Within scalar-relativistic MP2, a pair of neutral Ag atoms in vacuum (zero of energy at infinitely separated atoms, lowest electronic state obtained) (remark: not checked against measurements) is found to have an interaction energy (1.8 Å apart) of 5.201 eV, an interaction energy (2 Å apart) of 0.459 eV, an interaction energy (2.2 Å apart) of -1.343 eV and an interaction energy (2.4 Å apart) of -1.862 eV. Within r2SCAN meta-GGA, a Si vacancy near the interface of SiO2 on Si0.75Ge0.25(001) strained to Si (3.3 Å into the Si0.75Ge0.25 from interface 2, at a site bonded to 1 Ge + 3 Si) (remark: one site in one model; a metastable level in HSE06; the defect moves or rebonds away from this site; a nearby site is lower; a lower state of another sort isn't counted; not converged with the cell's size; the same calculation in HSE06 missed its lab check) is found to have a transition level above valence band of Si0.75Ge0.25 (+2/+1) of 0.00 eV. Within ωB97X-D3(BJ), gaseous InFI (name: fluoroiodoindium) is found to have a zero-point energy of 0.053 eV. Within rev-vdW-DF2, the dissociation step *CH2C(C)CO → *CH2CC + *CO on the (10-15) facet of Ru (remark: this method missed its lab check) is found to have an activation barrier from the adsorbed reactant of 0.16 eV. A Ga atom (bonded to 4 O; 3.82 Å from the defect) at an O vacancy (charge +2; the missing O was bonded to 3 In and 1 Ga; nearest metals In at 2.2 Å, Ga at 2.3 Å, In at 2.5 Å, In at 2.6 Å and Ga at 3.8 Å) in a-InGaO (In:Ga = 1:1) was studied in HSE06 on r2SCAN geometries (remark: such values missed their lab check; a learned potential made the glass), where its quadrupole coupling C_Q of ⁷¹Ga equals -22.8 MHz. an O vacancy near the interface of Al2O3 on 4H-SiC(0001) (0.8 Å into the amorphous Al2O3 from interface 1, the Si face, (0001), of 4H-SiC against Al2O3, total charge 0, reaction: the O vacancy + H2 → 2 H on its cations) was studied in r2SCAN meta-GGA (remark: one path at one site in one model; not checked against measurements), where its forward barrier equals 1.00 eV, its reverse barrier equals 1.41 eV and its reaction energy (final less initial state) equals -0.41 eV. Within r2SCAN meta-GGA, a free-standing 3.08 nm thick (10-10) film of MoP [P-6m2] (22 atomic layers, unlike faces with the top one P-terminated) (remark: this method missed its lab check on elements' work functions) is found to have a work function (mean of the top and bottom faces) of 4.78 eV. A Cl atom (in Cl2HMoOS; bonded to Mo; one of 2 alike) of the adsorbed product of the step O-MoOCl3* + H2S → O-MoOCl2(SH)* + HCl (earlier: MoOCl4 binds at O-H and loses Cl as HCl) on α-cristobalite SiO2(101) slab with single (Q3) silanols at a coverage of 4.9 nm⁻² (adsorbed at a surface density of 0.61 × 10¹⁴ per cm²) was studied in HSE06 ΔSCF on r2SCAN+rVV10 geometries (remark: not checked against measurements; the product may have lower forms), where its core-level Cl 2p3/2 binding-energy shift (relative to Cl bonded to Mo in gaseous MoOCl4) equals -0.66 eV.